Calculations on monoclinic K₃TlCl₆ (P2₁/c, #14) with r2SCAN+rVV10 yield a thallium electric field gradient (V_zz) of 3.73 ×10²¹ V/m² and an EFG asymmetry parameter η at the Tl site of 0.38. Calculations on Y2Pt4Zn3Ga (P-4m2) with r2SCAN yield an yttrium electric field gradient (V_zz) of 3.76 ×10²¹ V/m², an EFG asymmetry parameter η at the Y site of 0.03, a gallium electric field gradient (V_zz) of -2.53 ×10²¹ V/m², an EFG asymmetry parameter η at the Ga site of 0.00, a Ga quadrupolar coupling constant C_Q (absolute value) of 10.5 MHz and a highest NQR transition frequency for Ga of 5.23 MHz. With r2SCAN, we obtain for tetragonal Y₂GeWO₈ (I4̄, #82) a germanium electric field gradient (V_zz) of 3.01 ×10²¹ V/m², an EFG asymmetry parameter η at the Ge site of 0.00, a Ge quadrupolar coupling constant C_Q (absolute value) of 14.3 MHz, a highest NQR transition frequency for Ge of 2.38 MHz, a tungsten electric field gradient (V_zz) of 32.0 ×10²¹ V/m² and an EFG asymmetry parameter η at the W site of 0.00. Calculations on monoclinic CsRb₂BAs₂ (C2/c, #15) with r2SCAN+rVV10 yield a cesium electric field gradient (V_zz) of -5.09 ×10²¹ V/m², an EFG asymmetry parameter η at the Cs site of 0.95, a Cs quadrupolar coupling constant C_Q (absolute value) of 0.422 MHz, a highest NQR transition frequency for Cs of 0.082 MHz, a rubidium electric field gradient (V_zz) of 2.98 ×10²¹ V/m² and an EFG asymmetry parameter η at the Rb site of 0.29. Calculations on orthorhombic Sc₂Rh₅Ge (Pbam, #55) with r2SCAN yield a scandium electric field gradient (V_zz) of -0.59 ×10²¹ V/m², an EFG asymmetry parameter η at the Sc site of 0.49, a Sc quadrupolar coupling constant C_Q (absolute value) of 3.12 MHz, a highest NQR transition frequency for Sc of 0.652 MHz, a germanium electric field gradient (V_zz) of -5.65 ×10²¹ V/m² and an EFG asymmetry parameter η at the Ge site of 0.84. Calculations on BaInSn (P-6m2) with r2SCAN yield a barium electric field gradient (V_zz) of 3.33 ×10²¹ V/m², an EFG asymmetry parameter η at the Ba site of 0.00, a Ba quadrupolar coupling constant C_Q (absolute value) of 19.0 MHz, a highest NQR transition frequency for Ba of 9.50 MHz, an indium electric field gradient (V_zz) of -2.37 ×10²¹ V/m² and an EFG asymmetry parameter η at the In site of 0.00. Calculations on tetragonal Ba₄P₂Se (I4₁/amd, #141) with r2SCAN+rVV10 yield a selenium electric field gradient (V_zz) of 4.62 ×10²¹ V/m² and an EFG asymmetry parameter η at the Se site of 0.00. Calculations on CuAg4Au4 (I4/mmm) with r2SCAN yield a copper electric field gradient (V_zz) of -1.01 ×10²¹ V/m², an EFG asymmetry parameter η at the Cu site of 0.00, a Cu quadrupolar coupling constant C_Q (absolute value) of 5.39 MHz, a highest NQR transition frequency for Cu of 2.70 MHz, a silver electric field gradient (V_zz) of 2.15 ×10²¹ V/m² and an EFG asymmetry parameter η at the Ag site of 0.27. Calculations on triclinic TlWF₆ (P1̄, #2) with r2SCAN+U yield a thallium electric field gradient (V_zz) of 3.83 ×10²¹ V/m², an EFG asymmetry parameter η at the Tl site of 0.56, a tungsten electric field gradient (V_zz) of -25.9 ×10²¹ V/m² and an EFG asymmetry parameter η at the W site of 0.96. Calculations on orthorhombic V₁₂GaGe₃ (Pmmm, #47) with r2SCAN yield a gallium electric field gradient (V_zz) of -0.33 ×10²¹ V/m², an EFG asymmetry parameter η at the Ga site of 0.78, a Ga quadrupolar coupling constant C_Q (absolute value) of 1.36 MHz and a highest NQR transition frequency for Ga of 0.745 MHz. Calculations on trigonal CsKPaCl₆ (P3̄1c, #163) with r2SCAN+rVV10 yield a cesium electric field gradient (V_zz) of 3.60 ×10²¹ V/m², an EFG asymmetry parameter η at the Cs site of 0.00, a Cs quadrupolar coupling constant C_Q (absolute value) of 0.299 MHz, a highest NQR transition frequency for Cs of 0.064 MHz, a potassium electric field gradient (V_zz) of 1.85 ×10²¹ V/m² and an EFG asymmetry parameter η at the K site of 0.00. Calculations on Na3Fe(AsO4)(BO3) (P21/m) with r2SCAN+U yield an arsenic electric field gradient (V_zz) of 1.14 ×10²¹ V/m², an EFG asymmetry parameter η at the As site of 0.41, an As quadrupolar coupling constant C_Q (absolute value) of 8.58 MHz and a highest NQR transition frequency for As of 4.41 MHz. Calculations on orthorhombic ZrRh₂ (Pnma, #62) with r2SCAN yield a zirconium electric field gradient (V_zz) of 1.04 ×10²¹ V/m², an EFG asymmetry parameter η at the Zr site of 0.17, a Zr quadrupolar coupling constant C_Q (absolute value) of 4.42 MHz and a highest NQR transition frequency for Zr of 1.32 MHz. With r2SCAN, we obtain for tetragonal TiGeO₄ (I4̄m2, #119) a titanium electric field gradient (V_zz) of 0.43 ×10²¹ V/m², an EFG asymmetry parameter η at the Ti site of 0.00, a Ti quadrupolar coupling constant C_Q (absolute value) of 2.58 MHz, a highest NQR transition frequency for Ti of 0.552 MHz, a germanium electric field gradient (V_zz) of -0.80 ×10²¹ V/m² and an EFG asymmetry parameter η at the Ge site of 0.00. With r2SCAN, we obtain for glaserite-type Rb₃Lu(PO₄)₂ a lutetium electric field gradient (V_zz) of 6.65 ×10²¹ V/m², an EFG asymmetry parameter η at the Lu site of 0.00, a Lu quadrupolar coupling constant C_Q (absolute value) of 561 MHz, a highest NQR transition frequency for Lu of 120 MHz, a phosphorus electric field gradient (V_zz) of -2.43 ×10²¹ V/m² and an EFG asymmetry parameter η at the P site of 0.00. Calculations on orthorhombic Cs₃NaSi₄ (Cmcm, #63) with r2SCAN yield a sodium electric field gradient (V_zz) of -2.16 ×10²¹ V/m², an EFG asymmetry parameter η at the Na site of 0.08, a Na quadrupolar coupling constant C_Q (absolute value) of 5.42 MHz and a highest NQR transition frequency for Na of 2.71 MHz. Calculations on V8CN2 (C2/m) with r2SCAN yield a carbon electric field gradient (V_zz) of -0.71 ×10²¹ V/m², an EFG asymmetry parameter η at the C site of 0.16, a nitrogen electric field gradient (V_zz) of 2.08 ×10²¹ V/m², an EFG asymmetry parameter η at the N site of 0.85, a N quadrupolar coupling constant C_Q (absolute value) of 1.03 MHz and a highest NQR transition frequency for N of 0.991 MHz. Calculations on monoclinic HfTiN (C2/m, #12) with r2SCAN yield a hafnium electric field gradient (V_zz) of -3.31 ×10²¹ V/m², an EFG asymmetry parameter η at the Hf site of 0.50, a Hf quadrupolar coupling constant C_Q (absolute value) of 270 MHz, a highest NQR transition frequency for Hf of 56.4 MHz, a titanium electric field gradient (V_zz) of -0.59 ×10²¹ V/m² and an EFG asymmetry parameter η at the Ti site of 0.31. With r2SCAN, we obtain for monoclinic Ba₁₂Ag₂Au₅ (C2/m, #12) a silver electric field gradient (V_zz) of -9.16 ×10²¹ V/m² and an EFG asymmetry parameter η at the Ag site of 0.18. Calculations on tetragonal CaAuGa₅ (P4/mmm, #123) with r2SCAN yield a calcium electric field gradient (V_zz) of 0.32 ×10²¹ V/m², an EFG asymmetry parameter η at the Ca site of 0.00, a Ca quadrupolar coupling constant C_Q (absolute value) of 0.312 MHz and a highest NQR transition frequency for Ca of 0.067 MHz. With r2SCAN, we obtain for orthorhombic ZrCo₅P₂ (Immm, #71) a zirconium electric field gradient (V_zz) of 5.45 ×10²¹ V/m², an EFG asymmetry parameter η at the Zr site of 0.20, a Zr quadrupolar coupling constant C_Q (absolute value) of 23.2 MHz, a highest NQR transition frequency for Zr of 6.91 MHz, a phosphorus electric field gradient (V_zz) of 2.89 ×10²¹ V/m² and an EFG asymmetry parameter η at the P site of 0.59. Calculations on orthorhombic Ca₁₁ZnSb₉ (Iba2, #45) with r2SCAN+rVV10 yield a zinc electric field gradient (V_zz) of -1.31 ×10²¹ V/m², an EFG asymmetry parameter η at the Zn site of 0.96, a Zn quadrupolar coupling constant C_Q (absolute value) of 3.86 MHz and a highest NQR transition frequency for Zn of 1.03 MHz. With r2SCAN+rVV10, we obtain for orthorhombic FrSrAt₃ (Cmcm, #63) a francium electric field gradient (V_zz) of 6.09 ×10²¹ V/m², an EFG asymmetry parameter η at the Fr site of 0.27, a strontium electric field gradient (V_zz) of 0.82 ×10²¹ V/m², an EFG asymmetry parameter η at the Sr site of 0.80, a Sr quadrupolar coupling constant C_Q (absolute value) of 6.08 MHz and a highest NQR transition frequency for Sr of 0.958 MHz. With r2SCAN+U, we obtain for rhombohedral ScIn₂VO₆ (R3, #146) a scandium electric field gradient (V_zz) of 1.17 ×10²¹ V/m², an EFG asymmetry parameter η at the Sc site of 0.00, a Sc quadrupolar coupling constant C_Q (absolute value) of 6.21 MHz, a highest NQR transition frequency for Sc of 1.33 MHz, a vanadium electric field gradient (V_zz) of 8.50 ×10²¹ V/m² and an EFG asymmetry parameter η at the V site of 0.01.